Calculated properties

When an O atom (bonded to 2 In and 1 Ga; 2.62 Å from the defect) at an O vacancy holding one H (charge +1; as H on metal; the missing O was bonded to 1 In and 2 Ga; nearest metals Ga at 1.9 Å, In at 2.3 Å, Ga at 2.8 Å, In at 3.5 Å and In at 3.6 Å) in a-In-Ga-O (cation ratio In:Ga = 1:1) is calculated with LAK on r²SCAN geometries (remark: such values missed their lab check; a learned potential made the glass), the C_Q(¹⁷O) is 4.89 MHz.
We ran HSE06 on r²SCAN geometries on an O atom (bonded to 1 In, 2 Ga and 1 Zn at 1.85 to 2.25 Å) in amorphous phase of In-Ga-Zn-O with 3:2:1 cation stoichiometry (defect-free, quenched sample 4) (remark: such values missed their lab check; a learned potential made the glass) and found that its C_Q(¹⁷O) is -2.60 MHz.
When an O atom (of a hydroxyl; neighbours Zn at 2.06 Å (which has 4 O), Zn at 2.07 Å (4 O), In at 2.27 Å (5 O); H at 0.967 Å; 0.97 Å from the defect) at an O vacancy holding two H (charge +2; as one H on metal and a hydroxyl; the missing O was bonded to 3 In and 1 Zn; nearest metals In at 2.1 Å, In at 2.1 Å, Zn at 2.5 Å, In at 2.6 Å and Zn at 3.2 Å) in amorphous phase of In-Ga-Zn-O with 2:1:3 cation stoichiometry is calculated with DFT-r2SCAN (remark: such values missed their lab check; a learned potential made the glass), the C_Q(¹⁷O) is -7.15 MHz and the electric field gradient asymmetry parameter is 0.15.
We ran HSE06 on r²SCAN geometries on an O atom (bonded to 2 Ga and 2 Zn at 1.96 to 2.07 Å) in amorphous phase of In-Ga-Zn-O with 1:1:2 cation stoichiometry (defect-free, quenched sample 7) (remark: such values missed their lab check; a learned potential made the glass) and found that its C_Q(¹⁷O) is 3.49 MHz.
When an O atom (bonded to 3 Ga; 2.79 Å from the defect) at an O vacancy holding one H (charge -1; as H on metal; the missing O was bonded to 1 In and 3 Ga; nearest metals Ga at 1.7 Å, Ga at 1.9 Å, Ga at 2.2 Å, In at 2.5 Å and Ga at 3.4 Å) in a-In-Ga-O (cation ratio In:Ga = 1:2) is calculated with DFT-r2SCAN (remark: such values missed their lab check; a learned potential made the glass; it may ionize in a larger cell; metals trap two of the electrons, and in HSE06 such forms are almost never as stable as charge +1), the C_Q(¹⁷O) is -5.00 MHz and the electric field gradient asymmetry parameter is 0.89.
We ran DFT-r2SCAN on an O atom (bonded to 4 Zn; 2.47 Å from the defect) at an O vacancy holding two H (charge 0; as two H on metals; the missing O was bonded to 1 Ga and 3 Zn; nearest metals Zn at 2.0 Å, Ga at 2.2 Å, Zn at 2.3 Å, Zn at 2.3 Å and Ga at 3.3 Å) in amorphous Ga-Zn oxide (Ga:Zn = 1:2) (remark: such values missed their lab check; a learned potential made the glass) and found that its C_Q(¹⁷O) is -1.50 MHz and its electric field gradient asymmetry parameter is 0.70.
We ran HSE06 on r²SCAN geometries on an O atom (bonded to 3 In and 1 Ga at 1.87 to 2.45 Å) in amorphous phase of In-Ga-Zn-O with 4:1:1 cation stoichiometry (defect-free, quenched sample 7) (remark: such values missed their lab check; a learned potential made the glass) and found that its C_Q(¹⁷O) is 3.34 MHz.
We ran HSE06 on r²SCAN geometries on an O atom (bonded to 4 In; 3.96 Å from the defect) at interstitial H (charge -1; as a hydroxyl; nearest metals In at 2.5 Å, In at 2.5 Å, In at 2.6 Å, In at 2.8 Å and In at 3.2 Å) in a-In-Ga-O (cation ratio In:Ga = 3:1) (remark: such values missed their lab check; a learned potential made the glass; metals trap two of the electrons, and in HSE06 such forms are almost never as stable as charge +1; includes a lasting rearrangement of the glass) and found that its C_Q(¹⁷O) is -2.26 MHz.
We ran DFT-r2SCAN on an O atom (bonded to 3 Ga at 1.87 to 2.05 Å) in amorphous Ga2O3 (defect-free, quenched sample 5) (remark: such values missed their lab check; a learned potential made the glass) and found that its C_Q(¹⁷O) is -4.25 MHz and its electric field gradient asymmetry parameter is 0.40.
We ran LAK on r²SCAN geometries on an O atom (of a hydroxyl; neighbours Ga at 1.92 Å (which has 4 O), Zn at 2.05 Å (3 O), Zn at 2.28 Å (5 O); H at 1.008 Å; 1.01 Å from the defect) at interstitial H (charge -1; as a hydroxyl; nearest metals Ga at 2.3 Å, Zn at 2.4 Å, Ga at 2.5 Å, Ga at 2.5 Å and Zn at 2.7 Å) in amorphous Ga-Zn oxide (Ga:Zn = 2:1) (remark: such values missed their lab check; a learned potential made the glass; metals trap two of the electrons; includes a lasting rearrangement of the glass; the sign means little, as η is near 1) and found that its C_Q(¹⁷O) is -3.83 MHz and its electric field gradient asymmetry parameter is 0.91.
We ran DFT-r2SCAN on an O atom (bonded to 2 In and 1 Ga; 3.89 Å from the defect) at interstitial H (charge -1; as a hydroxyl; nearest metals Ga at 2.3 Å, Ga at 2.4 Å, In at 2.7 Å, In at 2.8 Å and In at 3.0 Å) in amorphous In-Ga-Zn oxide (In:Ga:Zn = 2:3:1) (remark: such values missed their lab check; a learned potential made the glass; metals trap two of the electrons, and in HSE06 such forms are almost never as stable as charge +1; includes a lasting rearrangement of the glass) and found that its C_Q(¹⁷O) is 3.53 MHz and its electric field gradient asymmetry parameter is 0.65.
We ran DFT-r2SCAN on an O atom (bonded to 1 In and 3 Zn at 1.94 to 2.07 Å) in a-In-Zn-O (cation ratio In:Zn = 1:2) (defect-free, quenched sample 6) (remark: such values missed their lab check; a learned potential made the glass) and found that its C_Q(¹⁷O) is -2.67 MHz and its electric field gradient asymmetry parameter is 0.67.
We ran HSE06 on r²SCAN geometries on an O atom (neighbours Ga at 1.83 Å (which has 4 O), Zn at 1.92 Å (4 O), Ga at 1.97 Å (4 O), Zn at 2.37 Å (5 O); 2.63 Å from the defect) at interstitial H (charge -1; as H on metal; nearest metals Ga at 1.6 Å, Ga at 2.7 Å, Ga at 2.9 Å, Zn at 3.2 Å and Zn at 3.4 Å) in amorphous phase of In-Ga-Zn-O with 1:2:1 cation stoichiometry (remark: such values missed their lab check; a learned potential made the glass; usually not the lowest form at this charge) and found that its C_Q(¹⁷O) is 4.02 MHz and its electric field gradient asymmetry parameter is 0.45.
We ran HSE06 on r²SCAN geometries on an O atom (bonded to 3 In and 1 Zn; 2.66 Å from the defect) at an O vacancy (charge +2; the missing O was bonded to 1 In and 3 Zn; nearest metals Zn at 1.9 Å, Zn at 2.3 Å, Zn at 2.4 Å, In at 2.5 Å and In at 3.3 Å) in amorphous In-Zn oxide (In:Zn = 2:1) (remark: such values missed their lab check; a learned potential made the glass) and found that its C_Q(¹⁷O) is 1.92 MHz.
When an O atom (bonded to 3 Zn at 1.88 to 1.90 Å) in a-Ga-Zn-O (cation ratio Ga:Zn = 1:5) (defect-free, quenched sample 5) is calculated with DFT-r2SCAN (remark: such values missed their lab check; a learned potential made the glass), the C_Q(¹⁷O) is 3.80 MHz and the electric field gradient asymmetry parameter is 0.57.
When an O atom (bonded to 2 In and 1 Zn; to 3 In and 1 Zn without the defect; 3.65 Å from the defect) at interstitial H (charge +1; as a hydroxyl; nearest metals Zn at 2.5 Å, Zn at 2.6 Å, Zn at 2.6 Å, In at 2.6 Å and In at 2.8 Å) in a-In-Zn-O (cation ratio In:Zn = 1:1) is calculated with DFT-r2SCAN (remark: such values missed their lab check; a learned potential made the glass), the C_Q(¹⁷O) is 5.29 MHz and the electric field gradient asymmetry parameter is 0.39.